crystal	space group	case	functional	remark	result
Nd2CuO4	I4/mmm	at 1.5 GPa	PBEsol+DMFT	-	highest long-lived on-site d-electron moment in the paramagnetic (PM) phase 0.174 Bohr magnetons; largest instantaneous d-shell magnetic moment 0.765 Bohr magnetons; QP mass enhancement 1.687
Ta2MoPd9	P4/mmm, tetragonal	-	r2SCAN meta-GGA	-	DOS near E_F (about ±0.4 eV) 0.660 states/eV per atom; degree of spin polarisation around E_F 40.85 %; largest local spin magnetic moment μ_spin 2.602 Bohr magnetons
MgZnO2	C2/m, monoclinic	ε_biax = +1.5% in the (001) plane	rigid-ion Morse (force field)	-	energy difference ΔE with respect to the unstrained lattice 4.565 meV per atom; average of the two in-plane principal stresses (tension taken as positive) 5.112 GPa
C12H12S4	P2_1/c, monoclinic	P = 6 GPa	rVV10	doubtful: the cell isn't fully relaxed; without LO-TO splitting	maximum zone-center phonon frequency (no LO-TO splitting) 3069 cm-1
P4Se2S3	C2/c, monoclinic	-	HSE06+D3(BJ)	-	energy at which optical absorption first reaches 10 per micrometre 2.152 eV; reflectance R at λ = 589 nm 31.96 %; n at 589 nm 3.563; n at 193 nm 2.334; optical extinction coefficient at a wavelength of 193 nm 1.544
disodium chromate	R-3, rhombohedral	ε_biax = +1% in the (0001) plane	r2SCAN meta-GGA	-	ε(0) 6.4
HfCr3N2	P4mm, tetragonal	-	r2SCAN meta-GGA	doubtful	formation energy -0.85 eV/atom
RhSi2	Fm-3m	-	rSCAN	-	formation energy -0.44 eV/atom
Ir8Ni3	C2/m, monoclinic	uniaxial strain ∥ [001]: -0.75%	PET-OMat-S (machine-learned potential)	-	cell volume per atom 13.6 Å³/atom
PbZnTe2	Amm2, orthorhombic	-	r²SCAN+rVV10	doubtful	average Fermi velocity 4.922 10⁵ m/s
Mn3Co4Ge	Fmmm, orthorhombic	-	r2SCAN meta-GGA	doubtful	degree of spin polarisation around E_F 50.30 %
RbLiZnS2	I-4m2, tetragonal	-	DFT (PBEsol)	-	shear modulus (VRH average) 21.21 GPa; VRH-averaged elastic modulus E 52.52 GPa; elastic modulus C11 81.74 GPa; elastic modulus C12 11.01 GPa; elastic modulus C13 17.02 GPa